Computed values

crystal	space group	system	theory	remark	result
Te3As4	R-3m	P substituting for As (3-fold site), 1 in 16	r2SCAN+D3(BJ)	-	substitution energy 0.34 eV
orthorhombic LaNiGe₂	No. 63	(001) surface plane, 6.3 Å thick film	LDA	doubtful: it includes the strain energy of another functional's geometry	surface energy 1.44 J/m²
monoclinic Sn₂Se₃Te	No. 6	-	HSE06+D3(BJ)	-	theoretical widest gap near the Fermi level 0.415 eV; theoretical gap between filled and empty levels 0.415 eV
tetragonal In₂AlAsSb₂	No. 119	(100) surface plane, 8.8 Å thick film	PBEsol+D3(BJ)	-	ionization energy 4.62 eV
ScGaNb2O8	P-1	-	LDA	doubtful: it includes the strain energy of another functional's geometry	formation energy -3.13 eV per atom
monoclinic TaNb₄Se₂S₂	No. 12	-	PBEsol	-	density of states within about 0.4 eV of the Fermi level 0.510 states/eV per atom
tetragonal FeRh₂Al₃	No. 123	-	WC	-	theoretical band gap 0.00 eV
tetragonal Cs₂TaBr₄I₂	No. 139	-	r²SCAN	-	formation energy -1.52 eV per atom